Formula & System & Theory & Remark & RA_doped − RA_clean [fΩ m²] & AR [fΩ m²] & Mean reflection coefficient for electrons [%] & Area-normalized Landauer conductance [×10¹⁵ S/m²] \\
\hline
Mo at the Σ3 (111)[1-10] symmetric tilt grain boundary in bcc W & substituting for W, 5.75 solute atoms per nm² & PBEsol+SOC + Landauer transport & the same calculation in r2SCAN missed its lab check on pure metals' clean boundaries; may not be converged & 0.050 & 1.49 & 54.2 & 0.3625 \\